Computed values

ZrNF (P21/c) was studied in Boltzmann equation in the hybrid HSE06, where its HSE06 BTE fraction of phonon thermal conductivity arising from intermode tunneling at 300 K equals 9.27 %, its ratio of maximum to minimum directional lattice thermal conductivity at 300 K from the Boltzmann transport equation with HSE06 equals 2.22, its lowest principal lattice thermal conductivity (LTC) at 300 K from an HSE06 phonon BTE calculation equals 3.63 W/mK, its mean ratio of phonon linewidth to phonon frequency at 300 K from the Boltzmann equation with HSE06 force constants equals 2.60 % and its directionally averaged HSE06 κ<sub>L</sub> at 300 K equals 6.08 W/mK.

Within Boltzmann equation in the hybrid HSE06, Ca<sub>4</sub>Nb<sub>2</sub>O<sub>9</sub> (P-3c1) is found to have a HSE06 BTE fraction of phonon thermal conductivity arising from intermode tunneling at 300 K of 14.30 %, a ratio of maximum to minimum directional lattice thermal conductivity at 300 K from the Boltzmann transport equation with HSE06 of 1.16, a lowest principal lattice thermal conductivity (LTC) at 300 K from an HSE06 phonon BTE calculation of 3.94 W/mK, an average frequency-normalised phonon broadening at 300 K at the HSE06 level of 2.4 % and a directionally averaged HSE06 κ<sub>L</sub> at 300 K of 4.16 W/mK.

KMgP (P4/nmm) was studied in Boltzmann equation in the hybrid HSE06, where its HSE06 BTE fraction of phonon thermal conductivity arising from intermode tunneling at 300 K equals 1.95 %, its ratio of maximum to minimum directional lattice thermal conductivity at 300 K from the Boltzmann transport equation with HSE06 equals 2.74, its lowest principal lattice thermal conductivity (LTC) at 300 K from an HSE06 phonon BTE calculation equals 2.05 W/mK, its mean ratio of phonon linewidth to phonon frequency at 300 K from the Boltzmann equation with HSE06 force constants equals 1.42 % and its directionally averaged HSE06 κ<sub>L</sub> at 300 K equals 4.42 W/mK.

Within Boltzmann equation in the hybrid HSE06, N<sub>2</sub>O<sub>3</sub>Zr<sub>3</sub> (Cmcm) is found to have a HSE06 BTE fraction of phonon thermal conductivity arising from intermode tunneling at 300 K of 2.80 %, a ratio of maximum to minimum directional lattice thermal conductivity at 300 K from the Boltzmann transport equation with HSE06 of 1.40, a lowest principal lattice thermal conductivity (LTC) at 300 K from an HSE06 phonon BTE calculation of 12.77 W/mK, a mean ratio of phonon linewidth to phonon frequency at 300 K from the Boltzmann equation with HSE06 force constants of 1.59 %, a direction-averaged lattice thermal conductivity κ<sub>lat</sub> at 300 K from the HSE06 phonon BTE of 15.66 W/mK and an orientation-averaged phonon thermal conductivity at 300 K for a crystallite size of 20 nm, calculated with the HSE06 hybrid functional of 4.86 W/mK.

Within Boltzmann equation in the hybrid HSE06, AsCuGa2Te2 (I-4m2) is found to have a HSE06 BTE fraction of phonon thermal conductivity arising from intermode tunneling at 300 K of 0.54 %, a ratio of maximum to minimum directional lattice thermal conductivity at 300 K from the Boltzmann transport equation with HSE06 of 1.83, a lowest principal lattice thermal conductivity (LTC) at 300 K from an HSE06 phonon BTE calculation of 7.54 W/mK, a mean ratio of phonon linewidth to phonon frequency at 300 K from the Boltzmann equation with HSE06 force constants of 0.76 % and a directionally averaged HSE06 κ<sub>L</sub> at 300 K of 11.72 W/mK.

Cu<sub>2</sub>MgS<sub>4</sub>Si (I-42m) was studied in Boltzmann equation in the hybrid HSE06, where its HSE06 BTE fraction of phonon thermal conductivity arising from intermode tunneling at 300 K equals 3.29 %, its ratio of maximum to minimum directional lattice thermal conductivity at 300 K from the Boltzmann transport equation with HSE06 equals 1.23, its lowest principal lattice thermal conductivity (LTC) at 300 K from an HSE06 phonon BTE calculation equals 4.65 W/mK, its mean ratio of phonon linewidth to phonon frequency at 300 K from the Boltzmann equation with HSE06 force constants equals 2.89 % and its directionally averaged HSE06 κ<sub>L</sub> at 300 K equals 5.35 W/mK.

Within Boltzmann equation in the hybrid HSE06, Ga<sub>2</sub>InN<sub>3</sub> (Cmc2<sub>1</sub>) is found to have a HSE06 BTE fraction of phonon thermal conductivity arising from intermode tunneling at 300 K of 0.17 %, a ratio of maximum to minimum directional lattice thermal conductivity at 300 K from the Boltzmann transport equation with HSE06 of 1.11, a phonon thermal conductivity κ<sub>ph</sub> at 300 K in the direction of poorest heat conduction, calculated with HSE06 of 66.96 W/mK, a mean ratio of phonon linewidth to phonon frequency at 300 K from the Boltzmann equation with HSE06 force constants of 0.25 % and a direction-averaged lattice thermal conductivity κ<sub>lat</sub> at 300 K from the HSE06 phonon BTE of 70.83 W/mK.

Within Boltzmann equation in the hybrid HSE06, O<sub>3</sub>TiTl<sub>2</sub> (Pnma) is found to have a HSE06 BTE fraction of phonon thermal conductivity arising from intermode tunneling at 300 K of 28.33 %, a ratio of maximum to minimum directional lattice thermal conductivity at 300 K from the Boltzmann transport equation with HSE06 of 2.03, a phonon thermal conductivity κ<sub>ph</sub> at 300 K in the direction of poorest heat conduction, calculated with HSE06 of 0.73 W/mK, a mean ratio of phonon linewidth to phonon frequency at 300 K from the Boltzmann equation with HSE06 force constants of 7.57 % and a direction-averaged lattice thermal conductivity κ<sub>lat</sub> at 300 K from the HSE06 phonon BTE of 0.99 W/mK.

CuInMgTe<sub>3</sub> (Cm) was studied in Boltzmann equation in the hybrid HSE06, where its HSE06 BTE fraction of phonon thermal conductivity arising from intermode tunneling at 300 K equals 0.77 %, its ratio of maximum to minimum directional lattice thermal conductivity at 300 K from the Boltzmann transport equation with HSE06 equals 1.46, its lowest principal lattice thermal conductivity (LTC) at 300 K from an HSE06 phonon BTE calculation equals 4.78 W/mK, its mean ratio of phonon linewidth to phonon frequency at 300 K from the Boltzmann equation with HSE06 force constants equals 1.56 % and its directionally averaged HSE06 κ<sub>L</sub> at 300 K equals 5.7 W/mK.

Within Boltzmann equation in the hybrid HSE06, ordered AgIn<sub>0.5</sub>Ga<sub>0.5</sub>S<sub>2</sub> (I-4) is found to have a HSE06 BTE fraction of phonon thermal conductivity arising from intermode tunneling at 300 K of 7.00 %, a ratio of maximum to minimum directional lattice thermal conductivity at 300 K from the Boltzmann transport equation with HSE06 of 1.10, a lowest principal lattice thermal conductivity (LTC) at 300 K from an HSE06 phonon BTE calculation of 1.31 W/mK, an average frequency-normalised phonon broadening at 300 K at the HSE06 level of 3.3 % and a directionally averaged HSE06 κ<sub>L</sub> at 300 K of 1.4 W/mK.

F<sub>3</sub>O<sub>3</sub>V<sub>2</sub> (P1) was studied in Boltzmann equation in the hybrid HSE06, where its HSE06 BTE fraction of phonon thermal conductivity arising from intermode tunneling at 300 K equals 7.53 % and its average frequency-normalised phonon broadening at 300 K at the HSE06 level equals 3.0 %.

Within Boltzmann equation in the hybrid HSE06, ScMo2O6 (P21) is found to have a HSE06 BTE fraction of phonon thermal conductivity arising from intermode tunneling at 300 K of 6.57 % and an average frequency-normalised phonon broadening at 300 K at the HSE06 level of 1.9 %.

Within Boltzmann equation in the hybrid HSE06, C<sub>3</sub>Lu<sub>2</sub>N<sub>6</sub> (R-3c) is found to have a HSE06 BTE fraction of phonon thermal conductivity arising from intermode tunneling at 300 K of 7.72 %, a ratio of maximum to minimum directional lattice thermal conductivity at 300 K from the Boltzmann transport equation with HSE06 of 1.65, a lowest principal lattice thermal conductivity (LTC) at 300 K from an HSE06 phonon BTE calculation of 3.34 W/mK, a mean ratio of phonon linewidth to phonon frequency at 300 K from the Boltzmann equation with HSE06 force constants of 2.41 %, a direction-averaged lattice thermal conductivity κ<sub>lat</sub> at 300 K from the HSE06 phonon BTE of 4.07 W/mK and an orientation-averaged phonon thermal conductivity at 300 K for a crystallite size of 20 nm, calculated with the HSE06 hybrid functional of 1.97 W/mK.

Sc2ZrO5 (Cmc21) was studied in Boltzmann equation in the hybrid HSE06, where its HSE06 BTE fraction of phonon thermal conductivity arising from intermode tunneling at 300 K equals 3.77 %, its ratio of maximum to minimum directional lattice thermal conductivity at 300 K from the Boltzmann transport equation with HSE06 equals 1.36, its lowest principal lattice thermal conductivity (LTC) at 300 K from an HSE06 phonon BTE calculation equals 10.71 W/mK, its mean ratio of phonon linewidth to phonon frequency at 300 K from the Boltzmann equation with HSE06 force constants equals 1.66 % and its directionally averaged HSE06 κ<sub>L</sub> at 300 K equals 13.1 W/mK.

spinel Cr<sub>2</sub>MgS<sub>4</sub> was studied in Boltzmann equation in the hybrid HSE06, where its HSE06 BTE fraction of phonon thermal conductivity arising from intermode tunneling at 300 K equals 1.99 % and its mean ratio of phonon linewidth to phonon frequency at 300 K from the Boltzmann equation with HSE06 force constants equals 0.41 %.

AlCuHg<sub>2</sub>S<sub>4</sub> (I-4) was studied in Boltzmann equation in the hybrid HSE06, where its HSE06 BTE fraction of phonon thermal conductivity arising from intermode tunneling at 300 K equals 8.56 %, its HSE06 anisotropy ratio (max/min) of the lattice thermal conductivity at 300 K equals 1.03, its phonon thermal conductivity κ<sub>ph</sub> at 300 K in the direction of poorest heat conduction, calculated with HSE06 equals 1.32 W/mK, its average frequency-normalised phonon broadening at 300 K at the HSE06 level equals 4.5 % and its direction-averaged lattice thermal conductivity κ<sub>lat</sub> at 300 K from the HSE06 phonon BTE equals 1.35 W/mK.